Calculated properties

formula	space group	system	method	remark	result
(101) surface of α-cristobalite SiO2 with 4.9 Q³ silanols/nm²	-	band of the Si-O stretch of OH bonded to Si (mixed with the motion of the slab's own bonds; bend of OH bonded to Si; the higher in wavenumber of 2 such; one mode per cell) at the reacting site after the step O-HfI3* + H → O-HfI2* + HI (earlier: HfI4 binds at O-H and loses I as HI), cell area 1.6 nm²	r2SCAN+rVV10	the product may have lower forms	mean length of the bonds involved in the stretch 1.619 Å; bond-projected interatomic force constant in Cartesian coordinates 27.7 eV/Å²; participation of the named motion in the band 62 %
the aqueous cleavage of the Ge-O bond of Ge(GeH3)(OH)2-OGeH3 (a cluster model of germanium's native oxide) by H2O2 (keeping its O-O bond)	-	3 further explicit waters, etchant at 1 mol/L, associative path	ωB97M-V/SMD//B3LYP-D4	this method missed its lab check	ΔG_RC relative to isolated reactants (T = 25 °C) 19.5 kJ/mol; ΔG of the first intermediate (adduct) vs. separated reactants at 25 °C 82.5 kJ/mol; Gibbs free energy of the second intermediate (adduct) relative to the separated reactants at 25 °C 45.7 kJ/mol; Gibbs energy ΔG of the post-reactive complex relative to the reactants at infinite separation (25 °C) 32.3 kJ/mol
baddeleyite (ZrO2)	-	point defect Mg(Zr), charge -2, C1 symmetry, atom: the defect's Mg, with 7 O as neighbours	PBEsol at r2SCAN's lattice	-	Einstein frequency along the stiffest axis (all other atoms fixed) 302 cm-1
gas-phase dissociative electron attachment e⁻ + SbH2(NHtBu) → SbH(NHtBu)⁻ + H	-	-	CCSD(T)//ωB97X-D3(BJ)	not checked against measurements	minimum energy thermochemically required for the reaction at 0 K 1.50 eV
aqueous cleavage of the Si-N bond of Si(OSiH3)2(NH2)-NHSiH3 (a cluster model of silicon oxynitride) by HO2⁻ (keeping its O-O bond)	-	3 additional explicit H₂O, etchant at 1 mol L⁻¹, associative reaction path	ωB97M-V/SMD//B3LYP-D4	this method missed its lab check; the vibrations don't confirm a saddle	electronic energy of TS1 (Si–O bond formation) relative to the isolated reactants -27.5 kJ/mol
H-precovered InN(0001), reaction site excepted	-	reaction CH3* + H* → CH4(g) (recombinative desorption) at two neighbouring top atoms (In-CH3 and In-H), 75% H coverage of the top-layer atoms, lateral cell area 1.30 nm²	HSE06-D3(BJ)//r2SCAN+rVV10	r2SCAN+rVV10 missed its lab check on barriers	forward reaction barrier, E_a,fwd 1.93 eV
Re	P63/mmc	Sn migration by the vacancy mechanism, on Re's site, paired with a vacancy of Re	r²SCAN	not checked against measurements	migration barrier within the (001) plane 2.00 eV; E_m (3D), upper bound 2.01 eV; E_saddle,max (solute hops) − E_min (solute–vacancy pair) 1.09 eV; solute–vacancy binding energy (positive = attractive) 0.52 eV
amorphous InGaZnO4 (cooled at 270 K/ps)	-	O atom (bonded to 2 In and 1 Ga; 3.31 Å from the defect) at two interstitial H from a split H2 (charge 0; as one H on metal and a hydroxyl; the metals nearest to either H are Zn at 1.7 Å, In at 2.1 Å, Zn at 2.5 Å, Zn at 2.5 Å and In at 2.7 Å)	r²SCAN	not checked against measurements; a learned potential made the glass; with the core hole its sign may differ	initial-state O 1s core-level binding energy shift relative to the O average in the defect-free film -0.61 eV; defect-induced initial-state shift in the O 1s binding energy of the same atom -0.08 eV